Computed values

According to PBEsol, Al-site Sn in YPt₂Al₃ (P-3m1, trigonal) (1 out of 27) has a substitution energy of 0.92 eV.
According to MACE-MPA-0 (machine-learned potential), Hf-site Ru in HfNi₂Si₂ (I4/mmm, tetragonal) (1 out of 5) has a substitution energy of 3.06 eV.